DFT results

half-Heusler LiZnAs (F-43m) / PET-OMat-S (machine-learned potential) / average lattice thermal conductivity at room temperature 5.286 W m-1 K-1 / average lattice thermal conductivity of the isotopically pure crystal at room temperature 5.416 W m-1 K-1
tetragonal MgZnO2 (P4/nmm), 2 + 2 superlattice / DFT (PBEsol) / average lattice thermal conductivity at room temperature 13.08 W m-1 K-1 / κ_ph(300 K) perpendicular to the c axis 14.81 W m-1 K-1 / c-axis lattice thermal conductivity at room temperature 9.621 W m-1 K-1 / average lattice thermal conductivity of the isotopically pure crystal at room temperature 13.31 W m-1 K-1
trigonal ZrSnS4 (P-3m1), 1 + 1 superlattice / rev-vdW-DF2 / average lattice thermal conductivity at room temperature 9.818 W m-1 K-1 / κ_ph(300 K) perpendicular to the c axis 13.77 W m-1 K-1 / average lattice thermal conductivity of the isotopically pure crystal at room temperature 10.02 W m-1 K-1
cubic BAs / DFT (PBEsol) / average lattice thermal conductivity at room temperature 1222 W m-1 K-1 / average lattice thermal conductivity of the isotopically pure crystal at room temperature 1411 W m-1 K-1; vs expt.: thermal conductivity = 1000 W/(m K)